{"compound": "CoNiTiSnO6", "space_group": "R3, no. 146", "method": "MACE-MPA-0 (machine-learned potential)", "V/N [Å³ per atom]": 11.1}